Computed values

trigonal Sc3Ru2Ir in P-3m1, (10-10)-oriented surface, 7.8 Å film by r²SCAN → surface energy per unit area 2.30 J m⁻²
tetragonal Hf4NbC2N3 in I4mm, (110)-oriented surface, 9.0 Å film by r²SCAN → surface energy per unit area 1.61 J m⁻²